Computed values

SevenNet-l3i5 (machine-learned potential) gives GaInSc2Se6 (R3) (remark: without LO-TO splitting) a top zone-centre optical mode of 234 cm-1.
PBE+D3(BJ) gives MoWSe2Te2 (P3m1) (+2.25% (0001) biaxial strain) an average volume per atom of 23 Å3/atom.